At the r2SCAN level, a Zn atom (bonded to 4 O; 2.70 Å from the defect) at interstitial H (charge -1; as H on metal; nearest metals Zn at 1.7 Å, In at 1.9 Å, Zn at 2.7 Å, In at 2.9 Å and Ga at 3.3 Å) in am-InGaZnO₄ (remark: such values missed their lab check; a learned potential made the glass; usually not the lowest form at this charge; includes a lasting rearrangement of the glass) shows a ⁶⁷Zn NQCC (C_Q) of -15.3 MHz and an electric field gradient asymmetry parameter of 0.29.